{"compound": "W3Ag2Ni", "space_group": "P4/mmm", "method": "HSE06", "remark": "without LO-TO splitting", "highest zone-center phonon frequency [cm⁻¹]": 202}